r2SCAN+rVV10 gives Al2GeTe in I-42d a relative energy of the α-NaFeO2-type phase of 215 meV per atom.
r2SCAN+rVV10 gives In2BiAs in I-42d a relative energy of the α-NaFeO2-type phase of 98 meV per atom.
DFT-r2SCAN gives chalcopyrite ZnSnAs2 in I-42d a relative energy of the α-NaFeO2-type phase of 275 meV per atom.
r2SCAN+rVV10 gives KGaTe2 in I-42d a relative energy of the α-NaFeO2-type phase of 186 meV per atom.
DFT-r2SCAN predicts that AgCuI2 in I-42d has a relative energy of the α-NaFeO2-type phase of 138 meV per atom.
DFT-r2SCAN gives chalcopyrite CdSnAs2 a relative energy of the α-NaFeO2-type phase of 177 meV per atom.
r2SCAN+rVV10 predicts that chalcopyrite CdGeAs2 has a relative energy of the α-NaFeO2-type phase of 206 meV per atom.